{"compound": "PtIn2Br6", "space_group": "Fm-3m", "method": "r2SCAN+rVV10", "V/N [Å^3/atom]": 29.2}